Simulation summary

DFT (PBEsol) gives strontium calcium gold nitride (SrCaAuN) (space group Cmcm) a lowest optical-branch frequency at the BZ center (negative for an imaginary mode) of 43.67 cm-1.
DFT (PBEsol) predicts that Rh2Ni3 (space group Immm) has a lowest optical-branch frequency at the BZ center (negative for an imaginary mode) of 109.1 cm-1.
DFT (PBEsol) predicts that intermetallic Sr$_{2}$Pt$_{2}$InSn$_{3}$ (space group Cm) has a lowest optical-branch frequency at the BZ center (negative for an imaginary mode) of 59.92 cm-1.
DFT (PBEsol) predicts that intermetallic NbPtCu (space group P$\bar{6}$m2) has a lowest optical-branch frequency at the BZ center (negative for an imaginary mode) of 80.51 cm-1.
PET-OMat-S (machine-learned potential) predicts that lead cadmium telluride (Pb$_{2}$CdTe$_{3}$) (space group Immm) has a lowest optical-branch frequency at the BZ center (negative for an imaginary mode) of -45.69 cm-1.
MACE-MPA-0 (machine-learned potential) gives HfTi$_{3}$C$_{2}$N$_{2}$ (space group R3m) a lowest optical-branch frequency at the BZ center (negative for an imaginary mode) of 117.1 cm-1.
PET-OMat-S (machine-learned potential) predicts that intermetallic Ti$_{2}$Ru$_{5}$Al$_{3}$ (space group P2/m) has a lowest optical-branch frequency at the BZ center (negative for an imaginary mode) of 131.0 cm-1.
DFT (PBEsol) predicts that Mg2Pd3Sb (space group P-3m1) has a lowest optical-branch frequency at the BZ center (negative for an imaginary mode) of 71.66 cm-1.
PET-OMat-S (machine-learned potential) predicts that intermetallic TiTaMo$_{2}$ (space group P4mm) has a lowest optical-branch frequency at the BZ center (negative for an imaginary mode) of 114.0 cm-1.
PET-MAD-S 1.6 (machine-learned potential) gives iridium rhodium zinc silicide (IrRhZnSi) (space group F$\bar{4}$3m) a lowest optical-branch frequency at the BZ center (negative for an imaginary mode) of 171.1 cm-1.
MACE-MPA-0 (machine-learned potential) predicts that intermetallic Ag$_{9}$Cu (space group P4/m) has a lowest optical-branch frequency at the BZ center (negative for an imaginary mode) of 70.18 cm-1.
PET-OMat-S (machine-learned potential) predicts that indium aluminum antimonide (In$_{4}$AlSb$_{5}$) (space group I$\bar{4}$m2) has a lowest optical-branch frequency at the BZ center (negative for an imaginary mode) of 32.86 cm-1.